DFT results

V₂Fe₄ZnSn in P4/mmm, no. 123 by r2SCAN meta-GGA → maximum atomic magnetic moment μ_max 2.50 Bohr magnetons, μ0M 0.74 T, magnitude of the spin polarisation P at the Fermi energy 40 %
CoPt₂ in I4/mcm, no. 140 by DFT (PBE) → enthalpy of formation 0.1 eV/atom
Li₅TlS₄ in P-4m2, no. 115 by r2SCAN meta-GGA → density ρ 3.25 g/cm^3, energy relative to competing phases 74 meV/atom, cohesion energy 3.32 eV/atom
Be₂H(NH₂)Br₂ in C2, no. 5 by an optimally tuned hybrid (PBE-based, with a spin-orbit correction) → min. direct gap minus Eg (optimally tuned hybrid DFT) 0.27 eV
LiMn₂AsS in P4mm, no. 99 by r2SCAN meta-GGA → enthalpy of formation -0.8 eV/atom
KB₂PO₆ in Cc, no. 9 by HSE06 hybrid DFT → theoretical smallest direct band-gap energy Eg,dir 8.38 eV
CdCl2-type CdBr2 in R-3m by vdW-DF3-opt2 → density ρ 5.24 g/cm^3 [observed: density = 5.192 g/cm³ (C19)]
orthorhombic rhenium dioxide by a test of r2SCAN's magnetic order (no splitting calculated) → mean AM spin splitting at the HSE06 level 0.000 eV